Computed values

Task: estimate the PBEsol result for the (10$\bar{1}$0) surface of ScAgGa (P$\bar{6}$2m) (12.8 Å thin film).
Answer: work function φ 3.95 eV

Q: What does PBEsol give for the (101) surface of La$_2$Y$_4$Sn$_3$O$_2$ (I4/mmm) (9.1 Å thin film)?
A: The work function φ is 2.58 eV.